DFT results

With GW (G₀W₀@r2SCAN), we obtain for SnIBr2 in C2/m (-1% biaxial strain in the (001) plane) a calculated bandgap energy of 4.15 eV.
Calculations on Al3Ni2Co in P4/mmm with LAK yield a calculated bandgap energy of 0.00 eV.